Calculated properties

| crystal | system | functional | remark | result |
|---|---|---|---|---|
| amorphous indium-zinc oxide (1:2 In:Zn) | interstitial H (charge 0; as H on metal; nearest metals Zn at 1.7 Å, Zn at 1.8 Å, Zn at 2.9 Å, In at 3.1 Å and Zn at 3.2 Å) | HSE | not checked against measurements; a learned potential made the glass | ΔE vs. mean of neighbouring charge states (positive if this form is never stable, hydride at -1 only) 2.22 eV |
| In-Ga-Zn oxide (amorphous, 1:3:6 metal atomic ratio) | O vacancy holding one H (charge 0; as H on metal; the missing O was bonded to 2 Ga and 2 Zn; nearest metals Zn at 2.0 Å, Zn at 2.1 Å, Ga at 2.1 Å, Ga at 2.3 Å and Zn at 3.1 Å) | HSE | not checked against measurements; a learned potential made the glass | energy measured from the midpoint of the two neighbouring charge states' energies (never thermodynamically stable if positive) 1.32 eV |